H2O adsorbed on Si(111), with one CH3 on each top Si atom, coverage 0.87 per nm², intact
functional: r2SCAN+rVV10
slab deformation energy: 0.00 eV
E$_{def}$(adsorbate): 0.00 eV
adsorbate-surface interaction energy E$_{int}$ at the adsorbed geometry: -0.13 eV
dispersion component of the adsorption energy from the nonlocal correlation functional: -0.05 eV
change in zero-point vibrational energy on adsorption: 0.03 eV
highest adsorbate harmonic frequency: 3890 cm^-1

Hf(NEt2)4 adsorbed on amorphous HfO2 with 6.7 OH per nm², coverage 0.42 per nm², intact
functional: r2SCAN+rVV10
remark: one small patch, and a learned potential made the glass; at best metastable, as a reacted form is lower in r2SCAN+rVV10
slab deformation energy: 0.09 eV
E$_{def}$(adsorbate): 0.27 eV
adsorbate-surface interaction energy E$_{int}$ at the adsorbed geometry: -1.87 eV
dispersion component of the adsorption energy from the nonlocal correlation functional: -1.08 eV

BuOH adsorbed on amorphous SiO2 with 4.1 OH per nm², coverage 0.69 per nm², intact
functional: r2SCAN+rVV10
remark: one small patch, and a learned potential made the glass; the surface is metastable, as it has a lower form
slab deformation energy: 0.10 eV
E$_{def}$(adsorbate): 0.03 eV
adsorbate-surface interaction energy E$_{int}$ at the adsorbed geometry: -1.32 eV
dispersion component of the adsorption energy from the nonlocal correlation functional: -0.39 eV

atomic N adsorbed on bare monoclinic ZrO2(-111), coverage 0.75 per nm²
functional: r2SCAN+rVV10
remark: a bond of the surface opens
slab deformation energy: 3.49 eV
adsorbate-surface interaction energy E$_{int}$ at the adsorbed geometry: -5.56 eV
dispersion component of the adsorption energy from the nonlocal correlation functional: -0.09 eV
change in zero-point vibrational energy on adsorption: 0.11 eV
highest adsorbate harmonic frequency: 1318 cm^-1

SiBr$_4$ adsorbate on a clean TiSi$_2$(001) substrate (C54 phase), coverage 0.64 per nm², intact
functional: r2SCAN+rVV10
remark: partly dissociated, with a bond stretched by over 18%; the thin slab distorts; the surface is metastable, as it has a lower form; at best metastable, as a reacted form is lower in r2SCAN+rVV10
slab deformation energy: 0.30 eV
E$_{def}$(adsorbate): 3.49 eV
adsorbate-surface interaction energy E$_{int}$ at the adsorbed geometry: -6.77 eV
dispersion component of the adsorption energy from the nonlocal correlation functional: -0.57 eV
change in zero-point vibrational energy on adsorption: -0.03 eV
highest adsorbate harmonic frequency: 396 cm^-1

OH adsorbed on hydroxylated anatase TiO2(001), with 4.7 terminal OH per nm², coverage 0.78 per nm², intact
functional: r2SCAN+rVV10
remark: the real surface's reconstruction is left out
slab deformation energy: 0.65 eV
E$_{def}$(adsorbate): 0.00 eV
adsorbate-surface interaction energy E$_{int}$ at the adsorbed geometry: -1.56 eV
dispersion component of the adsorption energy from the nonlocal correlation functional: -0.18 eV
change in zero-point vibrational energy on adsorption: 0.14 eV
highest adsorbate harmonic frequency: 3671 cm^-1

hexafluorobutadiene adsorbed on fluorinated wurtzite ZnO(10-10), with 11.9 F per nm², coverage 0.75 per nm², intact
functional: r2SCAN+rVV10
remark: the surface is metastable, as it has a lower form; a bond of the surface opens
slab deformation energy: 2.96 eV
E$_{def}$(adsorbate): 4.08 eV
adsorbate-surface interaction energy E$_{int}$ at the adsorbed geometry: -8.01 eV
dispersion component of the adsorption energy from the nonlocal correlation functional: -0.48 eV

CH3F adsorbed on bare CoSi2(111), ending in a Si-Co-Si trilayer, coverage 0.91 per nm², intact
functional: r2SCAN+rVV10
slab deformation energy: 0.00 eV
E$_{def}$(adsorbate): 0.00 eV
adsorbate-surface interaction energy E$_{int}$ at the adsorbed geometry: -0.20 eV
dispersion component of the adsorption energy from the nonlocal correlation functional: -0.12 eV
change in zero-point vibrational energy on adsorption: 0.02 eV
highest adsorbate harmonic frequency: 3125 cm^-1

ZrCl$_4$ adsorbed on bare Ti-terminated TiN(111), coverage 1.08 per nm², intact
functional: r2SCAN+rVV10
remark: partly dissociated, with a bond stretched by over 18%; may include a change of the slab's magnetic state; the slab's magnetism is unchecked; the slab's magnetism is probably much exaggerated; at best metastable, as a reacted form is lower in r2SCAN+rVV10
slab deformation energy: 0.24 eV
E$_{def}$(adsorbate): 5.21 eV
adsorbate-surface interaction energy E$_{int}$ at the adsorbed geometry: -10.33 eV
dispersion component of the adsorption energy from the nonlocal correlation functional: -0.79 eV
change in zero-point vibrational energy on adsorption: 0.01 eV
highest adsorbate harmonic frequency: 317 cm^-1

adsorbed ZrCl$_4$ on bare Pt(111), coverage 0.94 per nm², intact
functional: r2SCAN+rVV10
slab deformation energy: 0.23 eV
E$_{def}$(adsorbate): 2.41 eV
adsorbate-surface interaction energy E$_{int}$ at the adsorbed geometry: -4.74 eV
dispersion component of the adsorption energy from the nonlocal correlation functional: -0.79 eV
change in zero-point vibrational energy on adsorption: 0.02 eV
highest adsorbate harmonic frequency: 386 cm^-1

SiH2(NHtBu)2 adsorbed on bare AlN(10-10), coverage 0.59 per nm², intact
functional: r2SCAN+rVV10
remark: partly dissociated, with a bond stretched by over 18%
slab deformation energy: 1.04 eV
E$_{def}$(adsorbate): 5.03 eV
adsorbate-surface interaction energy E$_{int}$ at the adsorbed geometry: -10.61 eV
dispersion component of the adsorption energy from the nonlocal correlation functional: -0.80 eV

NH3 adsorbed on bare Ag(111), coverage 0.87 per nm², intact
functional: r2SCAN+rVV10
slab deformation energy: 0.02 eV
E$_{def}$(adsorbate): 0.00 eV
adsorbate-surface interaction energy E$_{int}$ at the adsorbed geometry: -0.61 eV
dispersion component of the adsorption energy from the nonlocal correlation functional: -0.16 eV
change in zero-point vibrational energy on adsorption: 0.07 eV
highest adsorbate harmonic frequency: 3580 cm^-1

SiCl$_4$ adsorbed on clean Ge(100)-(2×2), primitive cell, buckled dimers, coverage 0.78 per nm², intact
functional: r2SCAN+rVV10
remark: at best metastable, as a reacted form is lower in r2SCAN+rVV10
slab deformation energy: 0.01 eV
E$_{def}$(adsorbate): 0.00 eV
adsorbate-surface interaction energy E$_{int}$ at the adsorbed geometry: -0.45 eV
dispersion component of the adsorption energy from the nonlocal correlation functional: -0.32 eV
change in zero-point vibrational energy on adsorption: 0.01 eV
highest adsorbate harmonic frequency: 618 cm^-1

EtCOOH adsorbed on bare α-MoO3(010), coverage 0.77 per nm², intact
functional: r2SCAN+rVV10
slab deformation energy: 0.08 eV
E$_{def}$(adsorbate): 0.07 eV
adsorbate-surface interaction energy E$_{int}$ at the adsorbed geometry: -0.71 eV
dispersion component of the adsorption energy from the nonlocal correlation functional: -0.28 eV

N$_2$H$_4$ on 1L h-BN, free-standing, coverage 0.74 per nm², intact
functional: r2SCAN+rVV10
slab deformation energy: 0.01 eV
E$_{def}$(adsorbate): -0.01 eV
adsorbate-surface interaction energy E$_{int}$ at the adsorbed geometry: -0.24 eV
dispersion component of the adsorption energy from the nonlocal correlation functional: -0.12 eV
change in zero-point vibrational energy on adsorption: 0.02 eV
highest adsorbate harmonic frequency: 3544 cm^-1

HfI$_4$ adsorbed on 4H-SiC(0001) with monolayer OH termination of the top Si atoms, coverage 1.02 per nm², intact
functional: r2SCAN+rVV10
remark: an idealized termination
slab deformation energy: 1.49 eV
E$_{def}$(adsorbate): 3.44 eV
adsorbate-surface interaction energy E$_{int}$ at the adsorbed geometry: -5.73 eV
dispersion component of the adsorption energy from the nonlocal correlation functional: -0.80 eV
change in zero-point vibrational energy on adsorption: 0.02 eV
highest adsorbate harmonic frequency: 169 cm^-1

adsorbed AsCl$_3$ on bare Cu(111), coverage 1.14 per nm², intact
functional: r2SCAN+rVV10
remark: at best metastable, as a reacted form is lower in r2SCAN+rVV10
slab deformation energy: 0.04 eV
E$_{def}$(adsorbate): 0.15 eV
adsorbate-surface interaction energy E$_{int}$ at the adsorbed geometry: -1.15 eV
dispersion component of the adsorption energy from the nonlocal correlation functional: -0.46 eV
change in zero-point vibrational energy on adsorption: -0.01 eV
highest adsorbate harmonic frequency: 347 cm^-1

CH$_2$ adsorbed at the bare (110) facet of NiAl, coverage 1.08 per nm², intact
functional: r2SCAN+rVV10
slab deformation energy: 0.18 eV
E$_{def}$(adsorbate): 0.48 eV
adsorbate-surface interaction energy E$_{int}$ at the adsorbed geometry: -4.16 eV
dispersion component of the adsorption energy from the nonlocal correlation functional: -0.15 eV
change in zero-point vibrational energy on adsorption: 0.15 eV
highest adsorbate harmonic frequency: 3095 cm^-1

SiMe3(NEt2) adsorbed on Ru(0001), with a full layer of H in fcc hollows, coverage 0.99 per nm², intact
functional: r2SCAN+rVV10
remark: at best metastable, as a reacted form is lower in r2SCAN+rVV10
slab deformation energy: 0.01 eV
E$_{def}$(adsorbate): 0.04 eV
adsorbate-surface interaction energy E$_{int}$ at the adsorbed geometry: -0.77 eV
dispersion component of the adsorption energy from the nonlocal correlation functional: -0.61 eV

TaCl$_5$/cubic TaN(100) adsorption system (bare surface, distorted), coverage 0.65 per nm², intact
functional: r2SCAN+rVV10
remark: the thin slab distorts; the surface is metastable, as it has a lower form
slab deformation energy: 1.55 eV
E$_{def}$(adsorbate): 2.82 eV
adsorbate-surface interaction energy E$_{int}$ at the adsorbed geometry: -10.14 eV
dispersion component of the adsorption energy from the nonlocal correlation functional: -0.86 eV
change in zero-point vibrational energy on adsorption: 0.04 eV
highest adsorbate harmonic frequency: 328 cm^-1

SiMe3F adsorbed on bare Co(0001), coverage 1.19 per nm², intact
functional: r2SCAN+rVV10
remark: at best metastable, as a reacted form is lower in r2SCAN+rVV10
slab deformation energy: 0.03 eV
E$_{def}$(adsorbate): 0.02 eV
adsorbate-surface interaction energy E$_{int}$ at the adsorbed geometry: -0.59 eV
dispersion component of the adsorption energy from the nonlocal correlation functional: -0.36 eV

AlMe3 adsorbed on hydroxylated bixbyite Y2O3(111), with 3.1 bridging OH per nm², coverage 0.52 per nm², intact
functional: r2SCAN+rVV10
slab deformation energy: 0.39 eV
E$_{def}$(adsorbate): 0.82 eV
adsorbate-surface interaction energy E$_{int}$ at the adsorbed geometry: -4.00 eV
dispersion component of the adsorption energy from the nonlocal correlation functional: -0.40 eV

SiMe3(NMe2) adsorbed on bare NiSi(010), in the setting Pnma, whose b is the shortest axis, coverage 0.89 per nm², intact
functional: r2SCAN+rVV10
remark: the thin slab distorts; the surface is metastable, as it has a lower form
slab deformation energy: 0.08 eV
E$_{def}$(adsorbate): 0.39 eV
adsorbate-surface interaction energy E$_{int}$ at the adsorbed geometry: -2.01 eV
dispersion component of the adsorption energy from the nonlocal correlation functional: -0.65 eV

HF adsorbed on the hydroxylated bixbyite In$_2$O$_3$ (111) surface (3.4 bridging OH nm⁻²), coverage 0.56 per nm², intact
functional: r2SCAN+rVV10
remark: at best metastable, as a reacted form is lower in r2SCAN+rVV10
slab deformation energy: 0.16 eV
E$_{def}$(adsorbate): 0.38 eV
adsorbate-surface interaction energy E$_{int}$ at the adsorbed geometry: -1.57 eV
dispersion component of the adsorption energy from the nonlocal correlation functional: -0.08 eV
change in zero-point vibrational energy on adsorption: 0.04 eV
highest adsorbate harmonic frequency: 1771 cm^-1